Calculated properties

W4TeSe7, sheet by DFT-HSE06 (remark: doubtful: it includes the strain energy of another functional's geometry) -> energy of mixing from WTe2 and WSe2 as such sheets -3.157 meV/atom